{"compound": "iron palladium", "space_group": "P63/mmc", "system": "under biaxial strain of +1% in the (0001) plane", "method": "PBEsol", "(0001) out-of-plane strain [%]": -0.681}
{"compound": "CdGeSb2Se5", "space_group": "P3m1", "system": "under biaxial strain of +0.5% in the (0001) plane", "method": "rev-vdW-DF2", "(0001) out-of-plane strain [%]": -0.568}
{"compound": "h-BN", "space_group": "P63/mmc", "system": "-2% biaxial strain in the (0001) plane", "method": "rev-vdW-DF2", "(0001) out-of-plane strain [%]": -0.337}
{"compound": "Zr3CN2", "space_group": "P-3m1", "system": "under biaxial strain of +2% in the (0001) plane", "method": "PBEsol", "(0001) out-of-plane strain [%]": -1.300}
{"compound": "Ti6SeS5", "space_group": "P-6m2", "system": "under biaxial strain of -1.5% in the (0001) plane", "method": "PBEsol", "(0001) out-of-plane strain [%]": 0.987}
{"compound": "HfMo2N3", "space_group": "P-6m2", "system": "-2.4% biaxial strain in the (0001) plane", "method": "r2SCAN", "(0001) out-of-plane strain [%]": 1.368}
{"compound": "Sn2SiGe3", "space_group": "P3m1", "system": "+1% biaxial strain in the (0001) plane", "method": "PBEsol", "(0001) out-of-plane strain [%]": -0.463}
{"compound": "TiMoN2", "space_group": "P-6", "system": "under biaxial strain of +3% in the (0001) plane", "method": "PBEsol", "(0001) out-of-plane strain [%]": -1.105}